According to vdW-DF3-opt2, Zr3Si3N8 (space group R-3m) (remark: without LO-TO splitting) has a highest optical phonon frequency at Γ of 870 cm⁻¹.